Computed values

We ran HSE06 on r2SCAN geometries on an O atom (bonded to 1 In, 1 Ga and 2 Zn; 3.75 Å from the defect) at interstitial H (charge -1; as a hydroxyl; nearest metals Zn at 2.5 Å, Zn at 2.6 Å, In at 2.7 Å, In at 2.8 Å and In at 3.1 Å) in a-InGaZnO (In:Ga:Zn = 1:3:6) (remark: such values missed their lab check; a learned potential made the glass; metals trap two of the electrons, and in HSE06 such forms are almost never as stable as charge +1) and found that its ¹⁷O quadrupole coupling C_Q (eQV_zz/h) is -1.65 MHz.

We ran HSE06 on r2SCAN geometries on an O atom (bonded to 4 In; 3.80 Å from the defect) at interstitial H (charge -1; as H on metal; nearest metals Zn at 1.7 Å, In at 1.8 Å, Ga at 2.8 Å, In at 3.3 Å and In at 3.4 Å) in a-InGaZnO (In:Ga:Zn = 4:1:1) (remark: such values missed their lab check; a learned potential made the glass; usually not the lowest form at this charge) and found that its ¹⁷O quadrupole coupling C_Q (eQV_zz/h) is -2.19 MHz.

When an O atom (bonded to 1 In and 2 Ga; 3.20 Å from the defect) at an O vacancy holding one H (charge -1; as H on metal; the missing O was bonded to 1 In and 2 Ga; nearest metals In at 1.5 Å, Ga at 2.1 Å, Ga at 2.1 Å, In at 3.2 Å and Ga at 3.4 Å) in a-InGaO (In:Ga = 2:1) is calculated with LAK on r2SCAN geometries (remark: such values missed their lab check; a learned potential made the glass; the structure isn't a minimum in HSE06; it may ionize in a larger cell; metals trap two of the electrons, and in HSE06 such forms are almost never as stable as charge +1), the ¹⁷O quadrupole coupling C_Q (eQV_zz/h) is 5.02 MHz.

We ran LAK on r2SCAN geometries on an O atom (bonded to 2 In and 2 Zn at 2.01 to 2.28 Å) in a-InGaZnO (In:Ga:Zn = 1:1:2) (quenched sample no. 8, free of defects) (remark: such values missed their lab check; a learned potential made the glass) and found that its ¹⁷O quadrupole coupling C_Q (eQV_zz/h) is -4.23 MHz.

We ran LAK on r2SCAN geometries on an O atom (bonded to 2 In and 1 Zn at 2.01 to 2.10 Å) in amorphous In-Zn oxide (In:Zn = 2:1) (defect-free, quenched sample 8) (remark: such values missed their lab check; a learned potential made the glass) and found that its ¹⁷O quadrupole coupling C_Q (eQV_zz/h) is 5.07 MHz.

We ran HSE06 on r2SCAN geometries on an O atom (bonded to 2 In and 2 Zn; 3.03 Å from the defect) at an O vacancy with one H 3.7 Å away (charge -1; as H on metal; the missing O was bonded to 2 In and 2 Zn; the metals nearest to the vacant site are Zn at 1.8 Å, In at 2.0 Å, Zn at 2.3 Å, In at 2.7 Å and In at 3.4 Å) in a-InGaZnO (In:Ga:Zn = 5:1:6) (remark: such values missed their lab check; a learned potential made the glass; it may ionize in a larger cell; metals trap two of the electrons, and in HSE06 such forms are almost never as stable as charge +1) and found that its ¹⁷O quadrupole coupling C_Q (eQV_zz/h) is -2.20 MHz.

When an O atom (bonded to 1 In and 3 Zn; 2.85 Å from the defect) at an O vacancy (charge 0; the missing O was bonded to 1 In, 1 Ga and 2 Zn; nearest metals Zn at 1.6 Å, Zn at 1.6 Å, In at 2.0 Å, Ga at 2.3 Å and Zn at 3.3 Å) in a-InGaZnO (In:Ga:Zn = 2:1:3) is calculated with r2SCAN (remark: such values missed their lab check; a learned potential made the glass), the ¹⁷O quadrupole coupling C_Q (eQV_zz/h) is 1.55 MHz and the quadrupolar asymmetry is 0.35.

We ran HSE06 on r2SCAN geometries on an O atom (bonded to 2 In and 1 Ga; 3.09 Å from the defect) at an O vacancy (charge +2; the missing O was bonded to 1 In, 1 Ga and 1 Zn; nearest metals Zn at 2.7 Å, Zn at 2.7 Å, Ga at 2.8 Å, In at 3.1 Å and Ga at 3.6 Å) in a-InGaZnO (In:Ga:Zn = 2:1:2) (remark: such values missed their lab check; a learned potential made the glass; includes a lasting rearrangement of the glass; the sign means little, as η is near 1) and found that its ¹⁷O quadrupole coupling C_Q (eQV_zz/h) is 6.08 MHz.